Within r²SCAN, a (103) slab of NiCoCaSi2 (I-4m2, No. 119) (outermost layer Co, subsurface Si) is found to have a work function of 3.80 eV.
Within r²SCAN, a (10-11) slab of Zn2Ti Laves phase (outermost layer half a plane of Ti, subsurface 2 Zn) is found to have a work function of 4.33 eV.
Within r²SCAN, the (10-10) surface of HoCuSi (P63/mmc) (ending in 2 Ho over CuSi) is found to have a work function of 2.73 eV.
A (0001) slab of Tl2Ba (P63/mmc, No. 194) (outermost layer Tl, subsurface Tl) was studied in r²SCAN, where its work function equals 3.75 eV.
Within r²SCAN, a (111) slab of HgEu (Pm-3m, No. 221) (outermost layer Eu, subsurface Hg) is found to have a work function of 2.41 eV.
A (10-10) slab of InNiLa (P-62m, No. 189) (outermost layer La, subsurface Ni) was studied in r²SCAN, where its work function equals 2.76 eV.
Within r²SCAN, a (100) slab of Pd4NiSc5 (P4/mmm, No. 123) (outermost layer 5 Sc, subsurface NiPd4) is found to have a work function of 3.57 eV.
A (02-21) slab of Al13Fe3 (R3c, No. 161) (outermost layer Fe, subsurface Al) was studied in r²SCAN, where its work function equals 4.26 eV.
A (11-21) slab of MnTaSi (P-62m, No. 189) (outermost layer MnSi, subsurface Ta) was studied in r²SCAN, where its work function equals 4.42 eV.
A (0001) slab of Fe4TmB (P6/mmm, No. 191) (outermost layer 3 Fe, subsurface TmB2) was studied in r²SCAN, where its work function equals 4.71 eV.
Within r²SCAN, a (010) slab of In4NiCa (Cmcm, No. 63) (outermost layer In, subsurface Ca) is found to have a work function of 3.93 eV.
Within r²SCAN+rVV10, a (0001) slab of La8GeAs3Se4 (R-3m, No. 166) (outermost layer half a plane of Se, subsurface 4 La) is found to have a work function of 3.95 eV.
A (100) slab of Zn2Au3Ag (Cmmm, No. 65) (outermost layer Zn2Au3Ag, subsurface Zn2Au3Ag) was studied in r²SCAN, where its work function equals 4.76 eV.
Within r²SCAN, the (102) surface of Cu4CdZnSn2S8 (P-42m) (ending in S over Cu2ZnSnS2) is found to have a work function of 5.48 eV.
Within r²SCAN, a (11-21) slab of TaGa5La3O14 (P321, No. 150) (outermost layer half a plane of O, subsurface O) is found to have a work function of 4.13 eV.
Within r²SCAN, the (001) surface of La5Ru2 (C2/c) (ending in La over La and Ru) is found to have a work function of 2.40 eV.
A (101) slab of Ga10PdLa2 (I4/mmm, No. 139) (outermost layer Ga, subsurface Pd) was studied in r²SCAN, where its work function equals 4.02 eV.
Within r²SCAN, a (110) slab of In2Y6O (Fm-3m, No. 225) (outermost layer 4 Y, subsurface Y2In2O) is found to have a work function of 3.03 eV.
Within r²SCAN, the (001) surface of Er5Au2Sb (I4/mcm) (ending in half a plane of Sb over 2 Er) is found to have a work function of 3.72 eV.
Within r²SCAN+rVV10, a (001) slab of InBiSe2 (C2/m, No. 12) (outermost layer BiSe, subsurface In) is found to have a work function of 4.23 eV.
The (001) surface of Sb17S27 (P1) (ending in 0.5 S (out of 3 S) over Sb) was studied in r²SCAN+rVV10, where its work function equals 4.66 eV.
A (110) slab of L12 Ir3Ta (outermost layer half a plane of Ir, subsurface TaIr) was studied in r²SCAN, where its work function equals 4.43 eV.
Within r²SCAN, a (110) slab of Sn4Cu9Sr (I4/mcm, No. 140) (outermost layer Sr, subsurface Sn) is found to have a work function of 2.58 eV.
Within r²SCAN, a (101) slab of Nb2Sr3O7 (I4/mmm, No. 139) (outermost layer O, subsurface Sr and O) is found to have a work function of 1.93 eV.